We ran r2SCAN on Rh2UO6 (P42/mnm) and found that its formation energy per atom is -1.99 eV/atom.
When ZnSb2F12 (#2) is calculated with r²SCAN+rVV10, the formation energy per atom is -2.53 eV/atom.
When YP3O9 (Cc) is calculated with r2SCAN, the formation energy per atom is -2.72 eV/atom.
When Cs2LiVO4 (#36) is calculated with r2SCAN, the formation energy per atom is -2.45 eV/atom.